Simulation summary

aluminum nitride AlN, Ti_Al–Ga_Al pair, charge 0, spin 1/2, about C1 symmetry, nucleus: Al with 4 N at 1.88 to 1.90 Å, 3.03 Å from the atom with the most spin | HSE (remark: the isotropic part lacks core polarization) | isotropic ²⁷Al HFCC 20.2 MHz | ²⁷Al dipolar hyperfine coupling b (A∥ = a_iso + 2b) 0.87 MHz